Simulation summary

According to r2SCAN with HSE06 band edges, O-site N (N_O) in thortveitite-type O7P2Zn2 (site 2c at 0 0 0.5) has a no. of unpaired electrons for defect charge +1 of 0.00, a no. of unpaired electrons for defect charge 0 of 1 and a no. of unpaired electrons for defect charge -1 of 0.00.

According to r2SCAN with HSE06 band edges, vanadium-site W (W_V) in O7Sr2V2 (C2/m) has a no. of unpaired electrons for defect charge +1 of 0.00 and a no. of unpaired electrons for defect charge 0 of 1.

According to r2SCAN with HSE06 band edges, O-site C (C_O) in BaO4W (P21/c) (site 4e at 0.22 0.73 0.55) (remark: further charges may be stable) has a no. of unpaired electrons for defect charge +4 of 0.00, a no. of unpaired electrons for defect charge +2 of 0.00, a no. of unpaired electrons for defect charge +1 of 1, a no. of unpaired electrons for defect charge 0 of 0.00 and a no. of unpaired electrons for defect charge -2 of 0.00.

At the r2SCAN+rVV10 with HSE06 band edges level, a missing Cd atom (V_Cd) in CdTe2Zn (P-4m2) shows a no. of unpaired electrons for defect charge 0 of 0.00, a no. of unpaired electrons for defect charge -1 of 1 and a no. of unpaired electrons for defect charge -2 of 0.00.

At the r2SCAN with HSE06 band edges level, interstitial Na in Na8GeAs4 (Fd-3m) (remark: further charges may be stable) shows a no. of unpaired electrons for defect charge +1 of 0.00 and a no. of unpaired electrons for defect charge 0 of 1.

According to r2SCAN with HSE06 band edges, Ba-site Y (Y_Ba) in BaMo4O16P2 (I-42m) (remark: further charges may be stable) has a no. of unpaired electrons for defect charge +1 of 0.00 and a no. of unpaired electrons for defect charge 0 of 1.

According to r2SCAN+rVV10 with HSE06 band edges, interstitial B (B_i) in zinc-blende AsIn (F-43m) (remark: further charges may be stable) has a no. of unpaired electrons for defect charge +3 of 0.00, a no. of unpaired electrons for defect charge +2 of 1 and a no. of unpaired electrons for defect charge +1 of 0.00.

According to r2SCAN+rVV10 with HSE06 band edges, La on Sr's site in SrCuSb (P63/mmc) has a no. of unpaired electrons for defect charge +1 of 0.00 and a no. of unpaired electrons for defect charge 0 of 1.

According to r2SCAN+rVV10 with HSE06 band edges, a missing Nb atom (V_Nb) in Cl19LiNb6 (Pmma) (site 4j at 0.19 0.5 0.28) (remark: further charges may be stable) has a no. of unpaired electrons for defect charge 0 of 1 and a no. of unpaired electrons for defect charge -1 of 2.

At the r2SCAN+rVV10 with HSE06 band edges level, Ca-site Li (Li_Ca) in Ca3SrTe4 (Cmmm) (site 4f at 0.25 0.25 0.5) (remark: further charges may be stable) shows a no. of unpaired electrons for defect charge 0 of 1 and a no. of unpaired electrons for defect charge -1 of 0.00.

At the r2SCAN+rVV10 with HSE06 band edges level, interstitial H (H_i) in beta-O5V2 (remark: further charges may be stable) shows a no. of unpaired electrons for defect charge +1 of 0.00 and a no. of unpaired electrons for defect charge 0 of 1.

At the r2SCAN with HSE06 band edges level, interstitial H in HfW2O8 (P213) shows a no. of unpaired electrons for defect charge +1 of 0.00, a no. of unpaired electrons for defect charge 0 of 1 and a no. of unpaired electrons for defect charge -1 of 0.00.

At the r2SCAN with HSE06 band edges level, P-site Ge (Ge_P) in Al2Ca5P6 (Pbam) (site 4h at 0.01 0.41 0.5) shows a no. of unpaired electrons for defect charge +1 of 0.00, a no. of unpaired electrons for defect charge 0 of 1 and a no. of unpaired electrons for defect charge -1 of 0.00.

According to r2SCAN with HSE06 band edges, Hf-site Al (Al_Hf) in Bi6HfO16P2 (C2) has a no. of unpaired electrons for defect charge +1 of 0.00, a no. of unpaired electrons for defect charge 0 of 1 and a no. of unpaired electrons for defect charge -1 of 0.00.

According to r2SCAN with HSE06 band edges, V on Y's site in SrY2Si3O10 (P-1) (site 2i at 0.34 0.24 0.69) has a no. of unpaired electrons for defect charge +2 of 0.00, a no. of unpaired electrons for defect charge +1 of 1, a no. of unpaired electrons for defect charge 0 of 2 and a no. of unpaired electrons for defect charge -1 of 3.

At the r2SCAN+rVV10 with HSE06 band edges level, S on Si's site in Ge2SiS4 (P21/c) shows a no. of unpaired electrons for defect charge +2 of 0.00, a no. of unpaired electrons for defect charge 0 of 0.00, a no. of unpaired electrons for defect charge -1 of 1 and a no. of unpaired electrons for defect charge -2 of 0.00.